With r²SCAN+rVV10, we obtain for Y2SbSe in Pmmn a density of 5.91 g/cc, a decomposition energy (negative if stable) of 9 meV/atom, a cohesive energy (E_coh) of 5.27 eV atom⁻¹ and a total DOS at the Fermi energy of 0.33 per eV per atom.
With r²SCAN0, we obtain for Ga7Rh8TiF48 in R-3 a density of 5.06 g/cc and a decomposition energy (negative if stable) of 16 meV/atom.
With r2SCAN meta-GGA, we obtain for Sc3Ti5N8 in #166 a density of 5.01 g/cc, a decomposition energy (negative if stable) of 8 meV/atom, a cohesive energy (E_coh) of 6.63 eV atom⁻¹ and a total DOS at the Fermi energy of 0.36 per eV per atom.
With r²SCAN+rVV10, we obtain for Na3AlP2 in Ibam a density of 1.99 g/cc, a decomposition energy (negative if stable) of -60 meV/atom and a cohesive energy (E_coh) of 3.03 eV atom⁻¹. When Na3AlP2 (Ibam) is measured, the density is 1.94 g/cm³ (orthorhombic, calculated from X-ray cell).
With r²SCAN+rVV10, we obtain for Bi2WO6 in Aea2 a density of 9.46 g/cc, a decomposition energy (negative if stable) of -49 meV/atom and a cohesive energy (E_coh) of 5.30 eV atom⁻¹. In experiments on Bi2WO6 (Pca21), the density is 9.5 g/cm³.
With r²SCAN+rVV10, we obtain for GaPSe2S2 in #14 a density of 3.62 g/cc, a decomposition energy (negative if stable) of 9 meV/atom and a cohesive energy (E_coh) of 3.45 eV atom⁻¹.
With r2SCAN meta-GGA, we obtain for Mn6RhPt in #123 a density of 9.18 g/cc, a decomposition energy (negative if stable) of 14 meV/atom, a cohesive energy (E_coh) of 4.20 eV atom⁻¹ and a total DOS at the Fermi energy of 0.38 per eV per atom.
Calculations on La2PdSb2 in #186 with r²SCAN+rVV10 yield a density of 7.18 g/cc, a decomposition energy (negative if stable) of 1 meV/atom, a cohesive energy (E_coh) of 5.06 eV atom⁻¹ and a total DOS at the Fermi energy of 0.11 per eV per atom.
Calculations on Pb27CoSn8Te36 in #6 with r²SCAN+rVV10 yield a density of 7.69 g/cc, a decomposition energy (negative if stable) of 22 meV/atom, a cohesive energy (E_coh) of 3.28 eV atom⁻¹ and a total DOS at the Fermi energy of 0.00 per eV per atom.
With r2SCAN meta-GGA, we obtain for Zr31VN32 in Pm-3m a density of 7.20 g/cc, a decomposition energy (negative if stable) of 22 meV/atom, a cohesive energy (E_coh) of 7.14 eV atom⁻¹ and a total DOS at the Fermi energy of 0.27 per eV per atom.
Calculations on α-GaF3 with r2SCAN meta-GGA yield a density of 4.56 g/cc and a cohesive energy (E_coh) of 4.27 eV atom⁻¹. As measured, it has a density of 4.47 g/cm³ (rhombohedral) and a cohesive energy of 4.35 eV per atom (heats of formation).
With r2SCAN meta-GGA, we obtain for Nd4Zr3TiO14 in #166 a density of 6.23 g/cc and a decomposition energy (negative if stable) of 14 meV/atom.
With r²SCAN0, we obtain for Rb16Hg7MnF32 in #123 a density of 5.11 g/cc and a decomposition energy (negative if stable) of 14 meV/atom.
Calculations on NpAl3 in #221 with r2SCAN meta-GGA yield a density of 6.80 g/cc, a decomposition energy (negative if stable) of 31 meV/atom, a cohesive energy (E_coh) of 4.13 eV atom⁻¹ and a total DOS at the Fermi energy of 0.48 per eV per atom. In experiments on it, the density is 6.817 g/cm³ (X-ray density).
With r²SCAN+rVV10, we obtain for Mg2O(SO4) in C2/m a density of 2.69 g/cc, a decomposition energy (negative if stable) of 65 meV/atom and a cohesive energy (E_coh) of 4.94 eV atom⁻¹.
With r2SCAN meta-GGA, we obtain for LiPd2Ag3 in #65 a density of 9.54 g/cc, a decomposition energy (negative if stable) of 20 meV/atom, a cohesive energy (E_coh) of 3.23 eV atom⁻¹ and a total DOS at the Fermi energy of 0.27 per eV per atom.